We ran HSE on F on N's site next to F on N's site in wurtzite GaN [P63mc] (charge +1, spin 1/2, about C1 symmetry, nucleus: Ga with 3 N at 1.97 to 1.99 Å and 1 Ga at 2.51 Å, 3.13 Å from the atom with the most spin) (remark: this charge is never the stable one; the isotropic part lacks core polarization) and found that its principal value of A(⁶⁹Ga) closest to zero is 54.0 MHz, its ⁶⁹Ga principal hyperfine coupling constant (second largest in magnitude) is 64.9 MHz and its gallium-69 hyperfine parameter along the principal axis of strongest coupling is 123 MHz.

We ran HSE on tungsten replacing gallium in beta-Ga2O3 (charge +1, spin 1, on the Ga site with 6 O at a mean 2.00 Å, about C1 symmetry, nucleus: Ga with 6 O at 1.91 to 2.14 Å, 3.16 Å from the atom with the most spin) (remark: the isotropic part lacks core polarization) and found that its principal value of A(⁶⁹Ga) closest to zero is 71.4 MHz, its ⁶⁹Ga principal hyperfine coupling constant (second largest in magnitude) is 71.7 MHz and its gallium-69 hyperfine parameter along the principal axis of strongest coupling is 75.5 MHz.

When chromium replacing gallium in zinc blende GaAs [F-43m] (charge -1, spin 2, about Cs symmetry, nucleus: Ga with 4 As at 2.43 to 2.47 Å, 3.99 Å from the atom with the most spin, mean of 2 alike) is calculated with HSE (remark: the isotropic part lacks core polarization), the principal value of A(⁶⁹Ga) closest to zero is 27.0 MHz, the ⁶⁹Ga principal hyperfine coupling constant (second largest in magnitude) is 27.3 MHz and the gallium-69 hyperfine parameter along the principal axis of strongest coupling is 29.1 MHz.